Calculated properties

Within PBEsol, Ba2CaTeO6 [Fm-3m, No. 225] (at 3 GPa) (remark: doubtful) is found to have a hole effective mass (harmonic mean over directions) of 1.401 mₑ.
A sheet of GeTe was studied in r²SCAN, where its hole effective mass (harmonic mean over directions) equals 0.151 mₑ.
Within WC, Pb2HfTiO6 [R3m, No. 160] is found to have a hole effective mass (harmonic mean over directions) of 0.621 mₑ.
RbH2PO3Te [Cm, No. 8] (on the lattice of KH2PO3Te) was studied in PBEsol (remark: doubtful), where its hole effective mass (harmonic mean over directions) equals 1.390 mₑ.